Formula	Symmetry	System	Method	Remark	Result
Pt2Cu3	R-3m	+2.4% biaxial strain in the (0001) plane	r2SCAN	-	mean density of states in a window of roughly ±0.2 eV centred on E_F 0.385 states/eV per atom; energy relative to the unstrained structure 15.35 meV/atom; avg. in-plane stress (+ = tension) 7.291 GPa
ordered Mg2Si0.5Ge0.5O4	I-4	-	MVS	doubtful	directionally averaged hole effective mass (harmonic mean) 4.490 m0